Simulation summary

Compound & Symmetry & Method & Result \\
\hline
SrPdAgSi2 & I-4m2 & vdW-DF3-opt2 & average DOS within approximately ±0.2 eV of the Fermi level 0.434 states/eV per atom \\
cubic TbAl$_{2}$ intermetallic & No. 227 & PBEsol+U & average DOS within approximately ±0.4 eV of the Fermi level 1.662 states/eV per atom; DOS spin polarization near E$_{F}$ -72.17 %; highest spin magnetic moment among all atomic sites 6.140 μB \\